* α-AlF3(11-20), reaction Al(NMe2)2* + F* + HNMe2(g) → Al(NMe2)3* + HF(g) at a top Al atom (originally bonded to 5 F), 1.39 nm² cell: HSE06-D3(BJ)//r²SCAN+rVV10 (remark: not checked against measurements; a state may be metastable) ΔE_uptake of the ligand 2.10 eV